At the r2SCAN+rVV10 with HSE06 band edges level, the Pnma titanium monosilicide (001)/I4/mmm Ba2ZrO4(110) interface (remark: this method failed a lab check: a barrier's change between two metals on one substrate) shows an electron barrier of 0.668 eV and a hole barrier of 3.94 eV. According to r2SCAN+rVV10 with HSE06 band edges, the ruthenium(0001)/barium tungstate (001) (scheelite type) interface has an electron barrier of 2.01 eV. At the r2SCAN with HSE06 band edges level, Yb on Ga2AsP(110) (remark: this method failed a lab check: a barrier's change between two contacts on one III–V crystal; this method failed a lab check: a barrier's change between two nitrides or other such compounds on Si or Ge) shows an electron barrier of 1.03 eV and a hole barrier of 0.773 eV. According to r2SCAN+rVV10 with HSE06 band edges, antimony telluride monolayer on a palladium(110) electrode (remark: the sheet didn't stay whole; this method failed a lab check: a barrier's change between two contacts, against spectra) has an electron barrier of 0.206 eV and a hole barrier of 0.528 eV. According to r2SCAN+rVV10 with HSE06 band edges, the Fm-3m platinum(100)/P4/nmm calcium hydride iodide (001) interface (remark: this method failed a lab check: a barrier's change between two metals on one substrate) has an electron barrier of 1.47 eV and a hole barrier of 2.45 eV. According to r2SCAN+rVV10 with HSE06 band edges, the P63/mmc vanadium phosphide (10-10)/F-43m cadmium telluride (110) interface (remark: this method failed a lab check: a barrier's change between two metals on one substrate) has an electron barrier of 0.367 eV and a hole barrier of 0.924 eV. At the r2SCAN+rVV10 with HSE06 band edges level, the Fm-3m scandium dodecaboride (110)/R-3 bismuth triiodide (01-12) interface (remark: this method failed a lab check: a barrier's change between two metals on one substrate) shows an electron barrier of 0.767 eV and a hole barrier of 1.23 eV. According to r2SCAN+rVV10 with HSE06 band edges, Pnma IrGe(001) on P-4m2 Ga2AsP(001) [zincblende (100)] (remark: this method failed a lab check: a barrier's change between two metals on one substrate) has an electron barrier of 1.32 eV and a hole barrier of 0.438 eV. At the r2SCAN+rVV10 with HSE06 band edges level, the iron(110)/calcium tungstate (001) (scheelite type) interface shows an electron barrier of 1.25 eV. At the r2SCAN+rVV10 with HSE06 band edges level, the P63/mcm pentatitanium trisilicide (10-10)/R-3m RbHoS2(10-14) interface (remark: this method failed a lab check: a barrier's change between two metals on one substrate; 4f levels left out) shows an electron barrier of 0.278 eV and a hole barrier of 2.88 eV. At the r2SCAN+rVV10 with HSE06 band edges level, the molybdenum(110)/titanium dioxide (001) (anatase structure) interface shows an electron barrier of 0.102 eV. According to r2SCAN+rVV10 with HSE06 band edges, MoSSe monolayer (Se side down) on a nickel ditelluride electrode (remark: this method failed a lab check: a barrier's change between two contacts, against spectra) has an electron barrier of 0.950 eV and a hole barrier of 0.998 eV. At the r2SCAN with HSE06 band edges level, a strontium contact on zinc telluride (001) (remark: this method failed a lab check: a barrier's change between two contacts on one III–V crystal; this method failed a lab check: a barrier's change between two nitrides or other such compounds on Si or Ge) shows an electron barrier of -0.0325 eV and a hole barrier of 1.99 eV. At the r2SCAN+rVV10 with HSE06 band edges level, the Pm-3m ruthenium aluminide (110)/P42/mnm germanium dioxide (110) interface, lattice match 3 (remark: this method failed a lab check: a barrier's change between two metals on one substrate) shows an electron barrier of 0.894 eV and a hole barrier of 2.86 eV. According to r2SCAN+rVV10 with HSE06 band edges, the Cmcm Nb2B3(010)/I41/amd hafnium silicate (100) interface (remark: this method failed a lab check: a barrier's change between two metals on one substrate) has an electron barrier of 1.99 eV and a hole barrier of 5.30 eV. According to r2SCAN+rVV10 with HSE06 band edges, the silver(111)/lithium chloride (001) (rock salt type) interface has an electron barrier of 3.77 eV. At the r2SCAN with HSE06 band edges level, an Y5Ge3 contact on silicon(111) shows an electron barrier of 0.335 eV and a hole barrier of 0.784 eV. In experiments on Fe on MgO, the Schottky barrier for electrons is 3.83 eV (from measured valence offset and MgO gap 7.83 eV, XPS core-level) and the Schottky barrier for holes is 4 eV (insulating MgO film, Fermi level to MgO valence band, XPS core-level). At the r2SCAN+rVV10 with HSE06 band edges level, the Im-3m iron(100)/Fm-3m magnesium oxide (100) interface (remark: this method failed a lab check: a barrier's change between two metals on one substrate) shows an electron barrier of 2.21 eV and a hole barrier of 4.48 eV. According to r2SCAN+rVV10 with HSE06 band edges, titanium trisulfide monolayer on a silver(100) electrode (remark: this method failed a lab check: a barrier's change between two contacts, against spectra) has an electron barrier of 0.160 eV and a hole barrier of 0.955 eV. At the r2SCAN+rVV10 with HSE06 band edges level, α-In2Se3 monolayer (tetrahedral indium down) on a silver(100) electrode (remark: this method failed a lab check: a barrier's change between two contacts, against spectra) shows an electron barrier of 0.0978 eV and a hole barrier of 1.44 eV. At the r2SCAN+rVV10 with HSE06 band edges level, Pm-3m LaCd(100) on I-4 ZnIn2Te4(100) (remark: this method failed a lab check: a barrier's change between two metals on one substrate) shows an electron barrier of 0.790 eV and a hole barrier of 0.656 eV. At the r2SCAN+rVV10 with HSE06 band edges level, the I4/mmm tungsten disilicide (110)/C2/c lanthanum niobate (010) interface (remark: this method failed a lab check: a barrier's change between two metals on one substrate) shows an electron barrier of 0.647 eV and a hole barrier of 4.61 eV. According to r2SCAN+rVV10 with HSE06 band edges, P63/mmc La(0001) on R3m MoS2(0001) (remark: this method failed a lab check: a barrier's change between two metals on one substrate) has an electron barrier of 0.479 eV and a hole barrier of 0.932 eV. According to r2SCAN+rVV10 with HSE06 band edges, the P-3m1 tantalum hemicarbide (0001)/P42/nmc hafnium oxide (101) interface (remark: this method failed a lab check: a barrier's change between two metals on one substrate) has an electron barrier of 2.06 eV and a hole barrier of 4.25 eV. According to r2SCAN+rVV10 with HSE06 band edges, Au(001) on Sr-ended SrHfO3(101) (orthorhombic perovskite structure) has an electron barrier of 3.14 eV. At the r2SCAN+rVV10 with HSE06 band edges level, the I41/amd tin(110)/I-42d silica(100) interface (remark: this method failed a lab check: a barrier's change between two metals on one substrate) shows an electron barrier of 2.96 eV and a hole barrier of 4.86 eV. At the r2SCAN+rVV10 with HSE06 band edges level, P-3m1 NiTe2(0001) on P21/c ZrO2(110) (remark: this method failed a lab check: a barrier's change between two metals on one substrate) shows an electron barrier of 3.02 eV and a hole barrier of 2.19 eV. According to r2SCAN+rVV10 with HSE06 band edges, monolayer WS2 on TaSe2 (remark: this method failed a lab check: a barrier's change between two contacts, against spectra) has an electron barrier of 1.67 eV and a hole barrier of 0.400 eV. At the r2SCAN+rVV10 with HSE06 band edges level, Pnma Ru2Si(100) on P-3m1 CaZn2As2(0001) (remark: this method failed a lab check: a barrier's change between two metals on one substrate) shows an electron barrier of 0.722 eV and a hole barrier of 0.492 eV. According to r2SCAN+rVV10 with HSE06 band edges, the titanium nitride (001)/tantalum pentoxide (111) (B-type pentoxide type) interface has an electron barrier of 0.773 eV. At the r2SCAN+rVV10 with HSE06 band edges level, the Fm-3m gold(111)/Fm-3m magnesium oxide (100) interface, lattice match 2 (remark: this method failed a lab check: a barrier's change between two metals on one substrate) shows an electron barrier of 4.44 eV and a hole barrier of 2.25 eV. According to r2SCAN+rVV10 with HSE06 band edges, the sodium(110)/magnesium oxide (001) (rock salt type) interface has an electron barrier of 2.48 eV.